r2SCAN predicts that tetragonal ThRu2Si2 (space group I4/mmm, tetragonal) has a formation enthalpy of -1.0 eV/atom.
r2SCAN gives rhombohedral ErMg3Ni8 (space group R3m, rhombohedral) a formation enthalpy of -0.3 eV/atom.
r2SCAN predicts that orthorhombic MoCoAs (space group Pnma, orthorhombic) has a formation enthalpy of -0.1 eV/atom.
r2SCAN predicts that rhombohedral NbCo2Pd (space group R-3m, rhombohedral) has a formation enthalpy of -0.1 eV/atom.